Calculated properties

the gas-phase dissociative electron attachment e⁻ + i-C4H10 → iPr⁻ + CH3, parent molecule: isobutane
functional: B2GP-PLYP-D3(BJ)//ωB97X-D3(BJ)
remark: not checked against measurements
thermodynamic threshold energy at 0 K: 3.93 eV

gas-phase electron-impact dissociative ionization e + Ir(SiH3)(CO)4 → Ir(SiH3)(CO)3⁺ + CO + 2e
functional: PBE0-D3(BJ)//ωB97X-D3(BJ)
remark: not checked against measurements
thermodynamic threshold energy at 0 K: 9.65 eV

gas-phase dissociative ionization e⁻ + TeCl(SMe) → Te(SMe) + Cl⁺ + 2 e⁻
functional: PBE0-D3(BJ)//ωB97X-D3(BJ)
remark: not checked against measurements
thermodynamic threshold energy at 0 K: 15.59 eV

the gas-phase ion-pair formation e⁻ + YH2(OH) → YH(OH)⁺ + H⁻ + e⁻
functional: ωB97M-V//ωB97X-D3(BJ)
remark: not checked against measurements
thermodynamic threshold energy at 0 K: 8.14 eV

gas-phase DEA reaction SiHClBrI + e⁻ → SiHClBr + I⁻
functional: r2SCAN-D4//ωB97X-D3(BJ)
remark: not checked against measurements
thermodynamic threshold energy at 0 K: -0.01 eV

the gas-phase dissociative electron attachment e⁻ + MoMeF4 → MoF4⁻ + CH3
functional: ωB97M-V//ωB97X-D3(BJ)
remark: not checked against measurements
thermodynamic threshold energy at 0 K: -0.63 eV

NO⁻ formation from gaseous Ir(CO)(NO) by electron-induced ion-pair dissociation, leaving Ir(CO)⁺
functional: r2SCAN-D4//ωB97X-D3(BJ)
remark: not checked against measurements
thermodynamic threshold energy at 0 K: 11.46 eV

the gas-phase dissociative electron attachment e⁻ + InI2 → InI⁻ + I
functional: CCSD(T)//ωB97X-D3(BJ)
remark: not checked against measurements
thermodynamic threshold energy at 0 K: 0.22 eV